Simulation summary

With hybrid DFT (HSE06), we obtain for the copper interstitial (Cu(i)) in 2H-molybdenum diselenide a shortest Cu–Se bond length, q = +1 of 2.28 Å and a shortest Cu–Se bond length, q = 0 of 2.27 Å.
Calculations on Cu on Ge's site in alpha-GeSe (Pnma) with hybrid DFT (HSE06) yield a shortest Cu–Se bond length, q = 0 of 2.33 Å, a magnitude of the Cu displacement from its lattice site for defect charge 0 of 0.86 Å, a shortest Cu–Se bond length, q = -1 of 2.33 Å and a magnitude of the Cu displacement from its lattice site for defect charge -1 of 0.96 Å.